DFT results

With r2SCAN, we obtain for Zr3Rh4 (R-3) a Fermi velocity of 2.55 10⁵ m/s.
Calculations on Ta₆NbAl (Pm3̄) with r2SCAN yield a Fermi velocity of 2.90 10⁵ m/s.
Calculations on Sc5Sn3 (P63/mcm) with r2SCAN yield a Fermi velocity of 1.94 10⁵ m/s.
Calculations on Pa₃Ni₆Ga₅ (Immm) with r2SCAN yield a Fermi velocity of 2.93 10⁵ m/s.